DFT results

Crystal, System, Functional, Remark, Arrhenius parameter Ea of molecular desorption at 250 °C [eV], "log10 A (s⁻¹), molecular desorption, 250 °C", log10 k_des (k_des in s⁻¹) for desorption of the intact molecule at 150 °C, log10 k_des (k_des in s⁻¹) for desorption of the intact molecule at 250 °C, log10 k_des (k_des in s⁻¹) for desorption of the intact molecule at 350 °C, log10 k_des (k_des in s⁻¹) for desorption of the intact molecule at 450 °C
methyl-functionalized amorphous SiO2 (model of SiOCH) with 2.8 Si-CH3/nm² and 1.4 OH/nm², "(dimethylamino)trimethylsilane adsorbed, surface cell area 1.45 nm²", transition-state theory on r²SCAN+rVV10, not checked against measurements; one patch of a glass that a learned potential made; the slab may have a lower form, 0.74, 18.2, 9.3, 11.0, 12.2, 13.0